Computed values

Sn5O6 (P21/c), N substituting for O (site 2 of 3), 1 in 24 by LDA -> calculated widest gap near the Fermi level 1.206 eV, calculated gap between filled and empty levels 0.000 eV
TlMo2O2Cl7 (P-1) by CAM-B3LYP (remark: doubtful) -> calculated widest gap near the Fermi level 5.637 eV